DFT results

According to r²SCAN, Be-doped Si$_{3}$Ge (P-4m2, 2.08% of Si sites substituted, 7.5×10²⁰ cm⁻³) (ordered alloy, periodic array of neutral dopants, site beside 2 Si and 2 Ge, at the undoped r2SCAN lattice, site symmetry mm2, no spin-orbit coupling) (remark: not checked against measurements; another form is close in energy, and other methods may prefer it) has a Fermi level below the valence band edge (undoped host with as many holes in rigid bands) of 0.430 eV and a density of states at the Fermi level (undoped host with as many holes in rigid bands) of 5.9e+21 per eV per cm³.